[r2SCAN] CaMgO2 in Fd-3m: theoretical direct gap Eg^dir = 4.59 eV
[HSE06] Mg3MoO6 in R3: theoretical direct gap Eg^dir = 4.02 eV
[r²SCAN+U+rVV10] C1 Co1 F1 O3 in P-1: theoretical direct gap Eg^dir = 2.51 eV
[r²SCAN+U] Ni7 O8 in Fm-3m: theoretical direct gap Eg^dir = 1.91 eV